Computed values

crystal, symmetry, functional, remark, energy of mixing from Cs2AgSbCl6 and K2AgSbCl6 in the Fm-3m structure [meV/atom]
CsKAgSbCl6, "F-43m, No. 216", PW91, doubtful: it includes the strain energy of another functional's geometry, 0.889